Ba₃Zn₂As₄ (space group C2/m); r2SCAN+rVV10; real part of the dielectric constant at a wavelength of 633 nm 15; imaginary part of the dielectric constant at a wavelength of 633 nm 4.2
ScAuSb2 (space group Cm); r2SCAN meta-GGA; real part of the dielectric constant at a wavelength of 633 nm -8.7; imaginary part of the dielectric constant at a wavelength of 633 nm 22
Ba3Ga2Si3 (space group Cmcm); r2SCAN meta-GGA; real part of the dielectric constant at a wavelength of 633 nm 11; imaginary part of the dielectric constant at a wavelength of 633 nm 17
Zr₄InC₂ (space group R3̄m); r2SCAN meta-GGA; real part of the dielectric constant at a wavelength of 633 nm 1.7; imaginary part of the dielectric constant at a wavelength of 633 nm 19